Task: estimate the WC result for tetragonal Mg2SnTe4 in I-42m, #121.
Answer: volume 34.7 Å³/atom

Task: estimate the HSE result for trigonal PbHg5S4Se2 in P3m1, #156 (fixed PbCd5S4Se2 cell).
Answer: computed smallest direct gap 0.391 eV

Q: What does PET-MAD-S 1.6+D3(BJ) (machine-learned potential) give for tetragonal LaAg2O4 in I41/a, #88 (+1.5% (001) biaxial strain)?
A: The energy relative to the unstrained cell is 2.921 meV/atom and the mean in-plane stress, positive in tension is 2.302 GPa.

Q: What does LDA give for monoclinic InGa2S4 in Pm, #6?
A: The density of states within about 0.4 eV of the Fermi level is 0.167 states/eV per atom.